Computed values

Compound, Symmetry, Functional, Remark, Result
trigonal GeZr₂C₃, P3m1, MACE-MPA-0 (machine-learned potential), -, elastic stiffness constant C11 197.7 GPa; elastic stiffness constant C12 107.2 GPa; elastic stiffness constant C13 112.8 GPa; elastic stiffness constant C33 265.3 GPa; elastic stiffness constant C44 -58.78 GPa
cubic RuAuZnSn, F-43m, HSE, doubtful: the cell is unstable against strain in DFT, elastic stiffness constant C11 77.22 GPa; elastic stiffness constant C12 192.3 GPa; elastic stiffness constant C44 47.24 GPa
rock-salt LaSb, Fm-3m, PET-OMAD-S (machine-learned potential), -, elastic stiffness constant C11 127.1 GPa; elastic stiffness constant C12 24.67 GPa; elastic stiffness constant C44 -2.45 GPa
tetragonal K₂MgSiTe₄, I-4, GGA-PBEsol, doubtful: the cell is unstable against strain in DFT, elastic stiffness constant C11 43.06 GPa; elastic stiffness constant C12 15.59 GPa; elastic stiffness constant C13 12.97 GPa; elastic stiffness constant C33 17.12 GPa; elastic stiffness constant C44 7.23 GPa
cubic MgCd₂Zn, Fm-3m, PET-OMAD-S (machine-learned potential), doubtful: the cell is unstable against strain in DFT, elastic stiffness constant C11 45.93 GPa; elastic stiffness constant C12 60.64 GPa; elastic stiffness constant C44 10.57 GPa
hexagonal ZnRuAs, P-62m, MACE-MPA-0 (machine-learned potential), doubtful: the cell is unstable against strain in DFT, elastic stiffness constant C11 205.6 GPa; elastic stiffness constant C12 138.5 GPa; elastic stiffness constant C13 100.0 GPa; elastic stiffness constant C33 169.3 GPa; elastic stiffness constant C44 -20.66 GPa
Cd4BeS4Se, R3m, PET-OMat-S (machine-learned potential), -, elastic stiffness constant C11 57.15 GPa; elastic stiffness constant C12 56.11 GPa; elastic stiffness constant C13 39.55 GPa; elastic stiffness constant C33 108.4 GPa; elastic stiffness constant C44 15.50 GPa
tetragonal Mo₂Ru₃, I4/mmm, PET-OMat-S (machine-learned potential), doubtful: the cell is unstable against strain in DFT, elastic stiffness constant C11 227.3 GPa; elastic stiffness constant C12 357.4 GPa; elastic stiffness constant C13 195.3 GPa; elastic stiffness constant C33 309.2 GPa; elastic stiffness constant C44 92.48 GPa
ZrRuPdGa, F-43m, HSE, doubtful: the cell is unstable against strain in DFT, elastic stiffness constant C11 126.9 GPa; elastic stiffness constant C12 214.6 GPa; elastic stiffness constant C44 76.75 GPa
tetragonal ZrSn₂GeO₈, I-4, MACE-MPA-0 (machine-learned potential), doubtful: the cell is unstable against strain in DFT, elastic stiffness constant C11 241.2 GPa; elastic stiffness constant C12 246.6 GPa; elastic stiffness constant C13 116.2 GPa; elastic stiffness constant C33 252.7 GPa; elastic stiffness constant C44 17.95 GPa
tetragonal PdCuSi₂, P4/mmm, GGA-PBEsol, doubtful: the cell is unstable against strain in DFT, elastic stiffness constant C11 188.1 GPa; elastic stiffness constant C12 132.0 GPa; elastic stiffness constant C13 135.8 GPa; elastic stiffness constant C33 219.2 GPa; elastic stiffness constant C44 -32.63 GPa
tetragonal Rh₂CuSi₂, P4/mbm, SevenNet-0 (machine-learned potential), -, elastic stiffness constant C11 176.8 GPa; elastic stiffness constant C12 241.4 GPa; elastic stiffness constant C13 169.1 GPa; elastic stiffness constant C33 269.5 GPa; elastic stiffness constant C44 39.20 GPa